WC run on CuLaY in Cmcm finished: density of states within about 0.2 eV of the Fermi energy = 1.285 states/eV per atom
PBEsol run on Cr₅Ti in C2/m finished: density of states within about 0.2 eV of the Fermi energy = 0.650 states/eV per atom, Voigt–Reuss–Hill shear modulus = 93.82 GPa, Young's modulus (Voigt–Reuss–Hill average) = 249.2 GPa, Poisson's ratio νH in the Hill approximation = 0.328, isotropic aggregate VP = 7.124 km s⁻¹, transverse acoustic velocity vT in polycrystalline form = 3.602 km s⁻¹